DFT results

With PBEsol, we obtain for the neutral Va<sub>O</sub> defect (site 2 of 3) in Al<sub>5</sub>LiO<sub>8</sub> (space group Pmna, orthorhombic) (calculated in a cell of 28 atoms) an average outward displacement of the defect's nearest neighbors of -0.033 angstrom and a largest host-atom relaxation distance of 0.159 angstrom.
With PBE, we obtain for the neutral Va<sub>B</sub> defect in AlBN<sub>2</sub> (space group R3m, rhombohedral) (calculated in a cell of 28 atoms) an average outward displacement of the defect's nearest neighbors of 0.195 angstrom and a largest host-atom relaxation distance of 0.496 angstrom.